Simulation summary

compound	functional	remark	result
CH3OH(ads) → CH3(ads) + OH(ads) on mixed-terminated (Al/Co) CoAl(110)	harmonic transition-state theory on optB88-vdW//rev-vdW-DF2	the same calculation in rev-vdW-DF2 missed its lab check on barriers; the program warned about an electronic state	200 °C forward rate constant, log10(k/s⁻¹) 1.9; 300 °C forward rate constant, log10(k/s⁻¹) 3.9; 400 °C forward rate constant, log10(k/s⁻¹) 5.3; common logarithm of the rate constant of the back reaction in s⁻¹ per site, at 300 °C and unit coverages -6.1; log10 of the reaction probability per incident gas molecule at 300 °C -6.6
(-201) twin domain boundary in β-Ga2O3	r2SCAN	not checked against measurements	GBE (grain boundary energy) 0.253 J/m2; excess volume per unit area 0.02 Å